Simulation summary

Q: What does LDA give for the point defect Zr_Ca in hexagonal CaYS2 [P6_3/mmc, hexagonal] (1 out of 8) (remark: doubtful: the average over energy may be far from the value at the Fermi level itself, and can even change the other way)?
A: The density of states within about 0.4 eV of the Fermi level is 0.371 states/eV per atom.

Q: What does MACE-MPA-0 (machine-learned potential) give for Sn substituting for Mn in MnPS3 [C2/m] (1 in 6) (remark: doubtful: it includes the strain energy of another functional's geometry)?
A: The substitution energy is 0.8 eV.

Task: estimate the r²SCAN result for the (001) surface of monoclinic MgY2F8 [C2/m, monoclinic] (film thickness 12.9 Å).
Answer: ionization energy 8.2 eV

Q: What does HSE06 give for the (101) surface of tetragonal Sr2YCu3O6 [P4/mmm, tetragonal] (film thickness 7.1 Å)?
A: The calculated band gap is 0.0 eV.

Q: What does r²SCAN+SOC give for the (100) surface of tetragonal CaIrPtSi2 [P4/nmm, tetragonal] (film thickness 8.2 Å)?
A: The surface energy is 1.6 J/m².

Task: estimate the r²SCAN+SOC result for the point defect Bi_Ta in hexagonal Ta2Nb2MoP5 [P-6m2, hexagonal] (1 out of 6).
Answer: substitution energy 6.1 eV

Task: estimate the PET-OMAD-S+D3(BJ) (machine-learned potential) result for a two-dimensional structure of monoclinic ZrPtSSe3 [Pm, monoclinic] (2-layer stack).
Answer: cleavage energy 0.8 J/m²

Task: estimate the r²SCAN+D3(BJ) result for the (100) surface of triclinic CuNb2O6 [P-1, triclinic] (film thickness 3.6 Å) (remark: not the ground state).
Answer: magnetic moment 0.1 μB per atom

Task: estimate the MS-B86bl result for tetragonal Ca3Mg4Sc [P4/mmm, tetragonal] (remark: doubtful: it includes the strain energy of another functional's geometry).
Answer: formation energy 0.0 eV per atom

Task: estimate the r²SCAN result for the (110) surface of tetragonal Sr4Mg3 [I4/mmm, tetragonal] (film thickness 8.6 Å).
Answer: calculated band gap 0.0 eV

Q: What does r²SCAN+SOC give for orthorhombic YPtAg [Cmcm, orthorhombic]?
A: The formation energy is -0.9 eV per atom.

Task: estimate the LDA result for the point defect Ge_O in rhombohedral Ca4IrO6 [R-3c, rhombohedral] (1 out of 24).
Answer: calculated widest gap near the Fermi level 1.229 eV and calculated gap between filled and empty levels 0.000 eV

Q: What does r²SCAN give for a neutral Ru-on-Ti antisite (next to 1 Al, 8 Ru and 5 Ti) in Ti5Ru8Al3 [P2/m] (32-atom cell, from the pure elements)?
A: The formation energy is 2.8 eV.

Q: What does mTASK give for the (001) surface of orthorhombic K2TlBr3 [Immm, orthorhombic] (film thickness 20.9 Å)?
A: The ionization energy is 5.3 eV.

Q: What does PBEsol give for monoclinic Mg2Pb3GeSn2Se8 [C2/m, monoclinic]?
A: The formation energy is -0.6 eV per atom.

Q: What does HSE06 give for the (100) surface of monoclinic RuSeTe [P2_1/c, monoclinic] (film thickness 12.3 Å)?
A: The ionization energy is 5.2 eV.